Within LDA, rhombohedral Na2SiSeO6 (space group R3, rhombohedral) is found to have a mean electron effective mass of 0.63 electron masses.

cubic PdPtIn2 intermetallic (space group Fm-3m, cubic) (lattice fixed to that of PdNiIn2) was studied in HSE12s, where its lowest optical phonon at the zone centre (negative if imaginary) equals 108.8 cm⁻¹.

tetragonal CoAlGe (cobalt aluminum germanide) (space group P4/nmm, tetragonal) was studied in HSE06, where its bulk modulus equals 129 GPa.

cubic Nb2WMo intermetallic (space group Fm-3m, cubic) was studied in r2SCAN, where its electron-phonon coupling constant λ equals 0.276 and its electrons' mean free path at 300 K equals 15.83 nm.

Within r2SCAN, cubic Ag3TeO4F (space group P-43m, cubic) (remark: doubtful: the gap is so narrow that the bands may be crossed or inverted) is found to have a computed band gap of 0.03 eV.

Within r2SCAN, orthorhombic Cu2CdGeS2Se2 (space group Fmm2, orthorhombic) is found to have a formation energy of -0.47 eV per atom.

tetragonal Mg2CdZnO4 (magnesium cadmium zinc oxide) (space group P-4m2, tetragonal) was studied in optPBE-vdW, where its computed band gap equals 1.41 eV.

cubic MgTi2O4 (uniaxial strain ∥ [001]: -1%) was studied in PBEsol, where its density of states within about 0.4 eV of the Fermi level equals 0.571 states/eV per atom, its energy relative to the unstrained cell equals 0.395 meV/atom and its uniaxial stress, positive in tension equals -1.152 GPa.

Within PBEsol, rhombohedral MgIn2GeO6 (space group R3, rhombohedral) is found to have an elastic constant C13 of 83.29 GPa, an elastic constant C33 of 218.9 GPa, an elastic constant C44 of 73.79 GPa, a Poisson's ratio (Hill average) of 0.280, a longitudinal speed of sound in a polycrystal of 6.418 km/s and a transverse speed of sound in a polycrystal of 3.548 km/s.

Within HSE06, wurtzite ZnS (space group P63mc) (+6.75% shear strain between [1-100] and [0001]) is found to have a lowest optical phonon at the zone centre (negative if imaginary) of 72.47 cm⁻¹.

rhombohedral BaPdInAl intermetallic (space group R3m, rhombohedral) was studied in PBEsol, where its bulk modulus equals 51 GPa.

Within GAM, rhombohedral Bi2SeS (space group R3m, rhombohedral) is found to have a volume of 29.2 Å³ per atom.

cubic Fe3Ge (iron germanide) (space group Fm-3m, cubic) (+1% (110) biaxial strain) was studied in PBEsol+DMFT, where its computed band gap equals 0.00 eV.

Within r2SCAN+D3(BJ)-ATM, orthorhombic Ca2ThTe2S2 (space group Cmmm, orthorhombic) (remark: doubtful) is found to have a mean electronic relative permittivity of 6.319 and a long-wavelength refractive index (mean over directions) of 2.514.

WPd3In2 (space group P4/mmm) was studied in PBEsol, where its bulk modulus equals 174 GPa.

Within LDA, tetragonal Li2PbGeS4 (space group I-42m, tetragonal) (uniaxial strain ∥ [001]: +2.4%) is found to have a volume of 20.0 Å³ per atom.

monoclinic Pb2HgSn3Se6 (lead mercury tin selenide) (space group C2/m, monoclinic) (uniaxial strain ∥ [010]: -3%) was studied in PBEsol, where its energy relative to the unstrained cell equals 2.823 meV/atom and its uniaxial stress, positive in tension equals -1.118 GPa.

RbTlTeSe4 (space group Cm) was studied in PBEsol, where its volume equals 29.6 Å³ per atom.

monoclinic Ga2SeTe2 (space group Cm, monoclinic) was studied in BEEF-vdW, where its volume equals 31.7 Å³ per atom.

Within r2SCAN, rhombohedral Cd4SSeTe2 (space group R3m, rhombohedral) (+0.5% (0001) biaxial strain) is found to have a volume of 31.2 Å³ per atom.

tetragonal ZrTa3Cr8 intermetallic (space group P-4m2, tetragonal) was studied in PET-OMat-S (machine-learned potential), where its bulk modulus equals 227 GPa.

Within PBEsol, BaMnWO6 (space group P312) (remark: without LO-TO splitting) is found to have a highest zone-center phonon frequency of 782 cm⁻¹.

CaCu (space group Cmcm) (on the lattice of CaAu) was studied in PBEsol, where its density of states within about 0.2 eV of the Fermi level equals 0.541 states/eV per atom and its mean Fermi velocity equals 5.574 10⁵ m/s.

Within HSE06, trigonal Pb5SnTe6 (lead tin telluride) (space group P-3m1, trigonal) is found to have a computed band gap of 0.99 eV.